formula & symmetry & case & theory & formation energy [eV/atom] & experiment \\
\hline
Rh$_7$Y$_4$Sb$_6$ & No. 229 & - & r2SCAN meta-GGA & -0.96 & - \\
Ta$_{54}$S & No. 123 & NSP calculation & r2SCAN meta-GGA & -0.01 & - \\
Ta$_2$B & No. 87 & - & r2SCAN meta-GGA & -0.60 & - \\
In$_{18}$Ti$_{36}$ON$_{17}$ & No. 164 & NSP calculation & r2SCAN meta-GGA & -1.22 & - \\
Li2CdCl4 & Imma & - & r²SCAN+rVV10 & -1.82 & - \\
ordered Cd$_{0.9375}$Zn$_{0.0625}$O & No. 229 & - & HSE06 hybrid DFT & -1.04 & - \\
tetragonal ADA (NH$_6$AsO$_4$) & - & - & HSE06 hybrid DFT & -0.92 & formation enthalpy -1052 kJ/mol (298 K) \\
K2Ag2GeSe4 & Fddd & - & r2SCAN meta-GGA & -0.75 & - \\
La2AgIn3 & P3m1 & - & r2SCAN meta-GGA & -0.63 & - \\
Eu4As2O & I4/mmm & - & r2SCAN meta-GGA & -1.86 & - \\
Ti$_4$CN$_3$ & No. 166 & - & r²SCAN+rVV10 & -1.79 & - \\
BaNi2Al3 & P6/mmm & - & r2SCAN meta-GGA & -0.32 & - \\